First-principles data

amorphous InGaZnO4, reaction Ga-O + CH3OH → Ga-OCH3 + H-O of one molecule with one Ga-O bond, at one 1.84 Å bond picked for a low product, with the attacked Ga bonded to 4 O, and the leaving O to 2 Ga and 1 Zn at angles of 111° and 123° to the bond | r2SCAN on r2SCAN+rVV10 geometries (remark: barely checked against measurements; a learned potential made the glass; other bonds change too; probably about 0.2 eV too low, to judge by coupled cluster on molecules; the search is unsure in glasses with a metal; includes the molecule's move from another atom, where it may react more easily) | activation energy E_a from the lowest-energy pre-reaction state at the bond: 0.77 eV
α-cristobalite SiO2(101) with 4.9 single Si-OH groups per nm², reaction OH* + aniline → NHPh* + H2O (surface group's replacement), surface cell area 1.63 nm² | RPBE//r2SCAN+rVV10 (remark: not checked against measurements) | E_act, greatest rise from an energy minimum to a first-order saddle point: 2.06 eV | backward barrier, largest climb from a minimum to a saddle: 1.32 eV